Computed values

| formula | symmetry | case | functional | remark | result |
|---|---|---|---|---|---|
| Al3Li | No. 221 | lithium on the aluminum site | RPBE + defect scattering theory | not checked against measurements | Δρ0/c in the dilute limit 2.94 μΩ cm per at.% |
| Ni2Si | No. 62 | substitutional chlorine impurity at the silicon site | PBEsol + defect scattering theory | not checked against measurements | direction-averaged residual resistivity per atomic percent in the dilute limit 29.3 μΩ cm per at.% |
| TiSi2 | No. 63 | substitutional germanium impurity at the titanium site | r2SCAN + defect scattering theory | not checked against measurements | direction-averaged residual resistivity per atomic percent in the dilute limit 54.8 μΩ cm per at.%; a-axis residual resistivity per atomic percent in the dilute limit 40.0 μΩ cm per at.%; dρ_0,b/dc (c → 0) 95.6 μΩ cm per at.%; specific residual resistivity along the c axis (dilute limit) 28.7 μΩ cm per at.% |
| CoSi | No. 198 | substitutional titanium impurity at the silicon site | r2SCAN + defect scattering theory | not checked against measurements; only the initial slope, as a whole at.% may add far less | Δρ0/c in the dilute limit 57.9 μΩ cm per at.% |